{"formula": "ScSrS₂", "sg": "R-3m", "case": "on the lattice of CaScS2", "xc": "DFT-r2SCAN", "stiffness matrix element C13 [GPa]": 84.78, "stiffness matrix element C33 [GPa]": 171.7, "stiffness matrix element C44 [GPa]": 91.84, "Poisson's ratio (Hill)": 0.263, "polycrystalline longitudinal sound velocity [km s⁻¹]": 6.810, "transverse acoustic velocity v_T in polycrystalline form [km s⁻¹]": 3.863}
{"formula": "Al₂NiIr₂MnSc₂", "sg": "P-4m2", "xc": "DFT-r2SCAN", "remark": "doubtful", "stiffness matrix element C13 [GPa]": 137.6, "stiffness matrix element C33 [GPa]": 184.6, "stiffness matrix element C44 [GPa]": 101.3, "maximum local spin moment [Bohr magnetons]": 3.777, "Poisson's ratio (Hill)": 0.323, "polycrystalline longitudinal sound velocity [km s⁻¹]": 5.095}
{"formula": "Sc5Co4Pb", "sg": "P4/mmm", "xc": "DFT-PBEsol", "stiffness matrix element C13 [GPa]": 53.96, "stiffness matrix element C33 [GPa]": 144.0, "stiffness matrix element C44 [GPa]": 30.77, "maximum local spin moment [Bohr magnetons]": 0.374, "Poisson's ratio (Hill)": 0.312, "polycrystalline longitudinal sound velocity [km s⁻¹]": 4.712}
{"formula": "Ni₅Co", "sg": "P-62m", "xc": "DFT-r2SCAN", "stiffness matrix element C13 [GPa]": 137.6, "stiffness matrix element C33 [GPa]": 395.8, "stiffness matrix element C44 [GPa]": 66.39, "maximum local spin moment [Bohr magnetons]": 2.075, "Poisson's ratio (Hill)": 0.327, "polycrystalline longitudinal sound velocity [km s⁻¹]": 6.072}
{"formula": "AuPd₂Pt", "sg": "P4/mmm", "xc": "DFT (LDA)", "stiffness matrix element C13 [GPa]": 213.3, "stiffness matrix element C33 [GPa]": 275.1, "stiffness matrix element C44 [GPa]": 84.77, "Poisson's ratio (Hill)": 0.386, "polycrystalline longitudinal sound velocity [km s⁻¹]": 4.317, "transverse acoustic velocity v_T in polycrystalline form [km s⁻¹]": 1.858}
{"formula": "Zn₂Fe₅Cr", "sg": "I4/mmm", "xc": "rVV10", "remark": "doubtful", "stiffness matrix element C13 [GPa]": 119.7, "stiffness matrix element C33 [GPa]": 224.9, "stiffness matrix element C44 [GPa]": 129.1, "maximum local spin moment [Bohr magnetons]": 1.780, "MCA energy (positive for easy-axis anisotropy) [meV/atom]": 0.097, "magnetocrystalline anisotropy energy density (positive for an easy axis) [MJ/m³]": 1.315}
{"formula": "Co₃Mn₂Si", "sg": "P6₃/mmc", "case": "on the lattice of Ti2Co3Si", "xc": "DFT-r2SCAN", "stiffness matrix element C13 [GPa]": 104.1, "stiffness matrix element C33 [GPa]": 258.0, "stiffness matrix element C44 [GPa]": 63.38, "maximum local spin moment [Bohr magnetons]": 3.768, "Poisson's ratio (Hill)": 0.304, "polycrystalline longitudinal sound velocity [km s⁻¹]": 5.970}
{"formula": "AgBGeS₄", "sg": "I-4", "xc": "DFT-PBEsol", "stiffness matrix element C13 [GPa]": 52.12, "stiffness matrix element C33 [GPa]": 78.03, "stiffness matrix element C44 [GPa]": 30.51, "Poisson's ratio (Hill)": 0.322, "polycrystalline longitudinal sound velocity [km s⁻¹]": 4.761, "transverse acoustic velocity v_T in polycrystalline form [km s⁻¹]": 2.438}